First-principles data

- Co₂O₃ (space group Pbcn, No. 60): DFT-r2SCAN ΔEf -1.3 eV/atom
- Li₂ZnSnTe₄ (space group I4̄2m, No. 121): r²SCAN+rVV10 ΔEf -0.6 eV/atom
- Ta₃C₂ (space group Immm, No. 71): DFT-r2SCAN ΔEf -0.7 eV/atom
- Ba₂MnS₃ (space group Pnma, No. 62): DFT-r2SCAN ΔEf -2.0 eV/atom
- Ni₃RuSi₂ (space group Pmc2₁, No. 26): DFT-r2SCAN ΔEf -0.5 eV/atom
- Lu₅Re₂O₁₂ (space group C2/m, No. 12): DFT-r2SCAN ΔEf -3.1 eV/atom
- Sr₃Rh₈B₆ (space group Fmmm, No. 69): DFT-r2SCAN ΔEf -0.6 eV/atom
- LaRhS3 (space group Pnma): r²SCAN+rVV10 ΔEf -1.6 eV/atom